With PBE, we obtain for an atomically thin sheet of ordered In0.75Ga0.25Se (uniaxial strain εyy = +1.2%, y in-plane and ⊥ shortest lattice vector) a strain energy of 0.599 meV per atom and a uniaxial membrane stress (negative in compression) of 0.594 N/m.

Calculations on S2Se2TiV (No. 10) with LDA yield a DOS within ~0.2 eV of EF of 0.623 states/eV per atom and a maximum spin magnetic moment on a single atom of 0.001 Bohr magnetons.

Calculations on Mn2Fe3O8 (Cmce) with r²SCAN yield a maximum spin magnetic moment on a single atom of 4.040 Bohr magnetons.

Calculations on SrTaSbO6 (F-43m) with LAK yield an E_form of -2.71 eV per atom.

With PW91, we obtain for AsLi2Na (No. 225) a V/N of 16.7 A^3/atom.

Calculations on ordered W0.5Mo0.5O3 (No. 38) with PBE yield a computed band gap Eg of 1.55 eV.

Calculations on ordered GaP0.625As0.375 (No. 6) (ε_biax = +1.5% in the (100) plane, all other strains zero) with revPBE yield a strain energy of 5.111 meV per atom and an average in-plane stress (tensile positive) of 2.376 GPa.

Calculations on an atomically thin sheet of ordered Zr0.5Ti0.5Te2 (+2.4% equibiaxial in-plane strain) with PBEsol yield an average distance from each atom to its closest neighbor of 2.796 Å, an out-of-plane distance between the outermost atoms of 3.509 Å, a shortest bond length from Zr to its first coordination sphere of 2.873 Å and a maximum first-shell Zr–neighbour separation r_max of 2.874 Å.